Simulation summary

crystal; symmetry; case; functional; remark; surface energy σ [J/m2]
Ti2HfCN2; P-3m1; (10-10) surface, 10.7 Å film; optB88-vdW; doubtful: it includes the strain energy of another functional's geometry; 3.22
rock-salt NZr (001); -; thickness t = 11.4 Å; rev-vdW-DF2; -; 1.76